{"compound": "aluminum", "space_group": "Fm-3m", "system": "P in an interstitial position, ground-state configuration, P in 6-fold Al coordination, matrix Al forced out of lattice positions, gaseous P2 as phosphorus reservoir", "method": "RPBE on rescaled r²SCAN geometries", "remark": "not checked against measurements", "E_sol (no ZPE) [eV]": 1.59, "solution energy including r2SCAN zero-point energy [eV]": 1.62}
{"compound": "SiO2 (amorphous) on MoS2 (monolayer)", "system": "S atom (bonded to 1 F at 1.57 Å and 3 Mo at 2.33 to 2.34 Å; bonded to the added F; 1.8 Å into the monolayer MoS2 from the interface) at an S vacancy with added 2 F (charge +2; 1.2 Å into the monolayer MoS2 from the interface) in a stack", "method": "r²SCAN ΔSCF on HSE06+D3(BJ) geometries", "remark": "atoms' shifts narrowly missed their lab check; one small model of the interface; a final state kept from drawing electrons into an empty level", "S 2p XPS shift relative to the mean line of pristine monolayer MoS2 [eV]": 3.76}
{"compound": "Mg2Pd", "space_group": "Fd-3m", "system": "DFT-r2SCAN optimised crystal structure", "method": "r²SCAN + spin-orbit coupling", "ρ₀λ figure of merit in the constant-mean-free-path approximation [×10⁻¹⁶ Ω m²]": 16.8}
{"compound": "bare (100)-oriented TiN surface", "system": "ordered monolayer of the sulfonic acid C10H5F17O3S (R-SO3H → RSO3* + ½ H2, R = 1H,1H,2H,2H-perfluorodecyl), 3.74 molecules/nm², 2 per cell", "method": "optB88-vdW on rev-vdW-DF2 geometries", "remark": "this kind of calculation missed its lab check; such changes were mostly too negative; noisy by about 0.05 eV", "ΔΦ [eV]": 2.29}
{"compound": "RuSi", "space_group": "Pm-3m", "system": "Ta migration by the vacancy mechanism, on Si's site, paired with a vacancy of Si, rich limits set by the pure elements or spontaneous vacancies, ignoring other compounds", "method": "PBEsol on r²SCAN geometries", "remark": "the same calculation in r2SCAN missed its lab check; may not be converged with the cell's size; diffusion in real samples may be far faster", "Ru-rich activation energy for diffusion via equilibrium vacancies [eV]": 4.14, "Si-rich activation energy for diffusion via equilibrium vacancies [eV]": 5.06}
{"compound": "an α-In2Se3-type monolayer of Al2SSe2 (Se-Al-S-Al-Se from the bottom)", "system": "relaxed from a polar start, fourfold metal below and sixfold above", "method": "HSE06 on r²SCAN+rVV10 geometries", "remark": "not checked against measurements", "energy of the valence band top at the Gamma point measured from the vacuum level above [eV]": -7.128, "conduction band minimum at M relative to the top vacuum level [eV]": -4.698}
{"compound": "amorphous indium zinc oxide with an atomic In:Zn ratio of 5:1", "system": "In atom (bonded to 5 O at 2.10 to 2.21 Å), undefected host, quenched structure no. 3", "method": "LAK on r²SCAN geometries", "remark": "such values missed their lab check, which had only other elements; a learned potential made the glass", "C_Q(¹¹⁵In) [MHz]": 158}
{"compound": "[Mn(H2PO4)(H2O)5]2+ cation in aqueous media", "system": "octahedral, quintet, ligand bound by 1 phosphoryl O, protonated at phosphoryl O ×2; ligand, in any protonation state: phosphate", "method": "ωB97M-V/SMD//B3LYP-D4 with no outer waters", "ε_HOMO [eV]": -11.339, "energy of the lowest unoccupied molecular orbital (which may be diffuse) [eV]": -2.315, "solvation free energy (continuum model) [kJ/mol]": -974.4, "electric dipole moment μ (centre-of-mass origin) [D]": 20.14}
{"compound": "bare AlN(10-10)", "system": "N atom (bonded to H and 2 Si, and to Al of the surface; donating an H bond to N) of intact adsorbed SiMe3(NHSiMe3), coverage 0.59 per nm²", "method": "r²SCAN on r²SCAN+rVV10 geometries", "remark": "at best metastable, as a reacted form is lower", "net Bader charge of the nitrogen atom in the ground state [e]": -2.09, "Bader atomic charge q(N) in the core-hole final state, hole charge counted [e]": -1.68, "adsorbate Bader electron gain in the core-hole state (overstates charge transfer)": 0.19}
{"compound": "diamond cubic Si", "space_group": "Fd-3m", "system": "Au on Si's site next to In on Si's site, in its lowest form at each charge", "method": "DD-r²SCAN", "remark": "the spin is unsure", "transition level ε(+/0) measured from the VBM [eV]": 0.21, "pressure derivative of the (+1/0) level position above the valence-band maximum [meV/GPa]": 2, "pressure derivative of the (+1/0) level depth below the conduction-band minimum [meV/GPa]": -19}
{"compound": "cubic boron arsenide", "system": "B-site Cu, energetically preferred configuration in each charge state", "method": "r²SCAN", "remark": "not checked against measurements", "transition level ε(-/2-) measured from the VBM [eV]": 0.81, "pressure derivative of the (-1/-2) level position above the valence-band maximum [meV/GPa]": 0, "pressure derivative of the (-1/-2) level depth below the conduction-band minimum [meV/GPa]": -7}
{"compound": "C substituting for Si at the coincidence interface of Pnma NiSi(010) with two sheets of graphene", "system": "substituting for Si 1.3 Å from the interface plane, one solute atom per 1.13 nm², matched at 4:21 surface cells, rotated by 12.6°, graphene strained by 2.4% and 1%", "method": "r²SCAN+rVV10", "remark": "not checked against measurements; an idealized interface, with no sites tried inside the graphene; it has split into two defects; the solute relaxes over 1 Å off that site", "impurity segregation energy with respect to a substitutional lattice site in bulk NiSi (negative if bound) [eV]": -2.14}